gas-phase reaction HfMe(OMe)3 → Hf(OMe)3 + Me
functional: a collision-limit estimate on CCSD(T)//PBE0-D3(BJ)
remark: not checked against measurements
log10 of an upper bound on the high-pressure rate constant in s⁻¹ (200 °C): -15.3
log10 of an upper bound on the high-pressure rate constant in s⁻¹ (300 °C): -9.2
log10 of an upper bound on the high-pressure rate constant in s⁻¹ (400 °C): -4.9

wz-GaN with a cation-site La concentration of 16.7%, (0001) film at -3% biaxial strain, one quasi-random Ga40La8N48 cell, single domain
functional: DFT-PBEsol
remark: not checked against measurements
piezoelectric constant e33: 0.50 C/m²
piezoelectric constant e31: -0.75 C/m²
piezoelectric constant e15: -0.65 C/m²
piezoelectric constant e31,f of a clamped film: -0.93 C/m²

2H-MoTe₂ (space group P63/mmc) with Ta replacing 3.12% of the Mo atoms (4.1×10²⁰ cm⁻³), bulk layered crystal, periodic array of neutral dopants, at the undoped r2SCAN+rVV10 lattice, no spin-orbit coupling
functional: r2SCAN on r2SCAN+rVV10 geometries
remark: not checked against measurements
dopant scattering potential for holes (rms matrix element times cell volume, between states 0.89 Å⁻¹ apart and 0.13 eV from the band edge): 47 eV Å³

amorphous 1:1:4 indium-gallium-zinc oxide, O atom (bonded to 3 In and 1 Ga at 2.09 to 2.29 Å), defect-free, quenched sample 1
functional: DFT-r2SCAN
remark: such values missed their lab check; a learned potential made the glass
quadrupole coupling C_Q of ¹⁷O: -1.81 MHz
field-gradient asymmetry η: 0.59